Computed values

In4Al2P3As3 in R3, neutral P vacancy defect, 24-atom supercell, elemental reference states
functional: SOGGA
formation energy: 2.83 eV

Ti2Nb2C3 in P-1, neutral antisite Nb on the Ti sublattice, 28-atom supercell, elemental reference states
functional: LDA
remark: doubtful: it includes the strain energy of another functional's geometry
formation energy: 0.26 eV

W2MoCrN4 in P-6m2, neutral N vacancy defect (next to 3 Cr and 3 W), 32-atom supercell, elemental reference states
functional: PBEsol
formation energy: 1.21 eV

KLaTi2O6 in P4/mmm, neutral interstitial Li, 40-atom supercell, elemental reference states
functional: AM05
remark: doubtful: it includes the strain energy of another functional's geometry
formation energy: 0.65 eV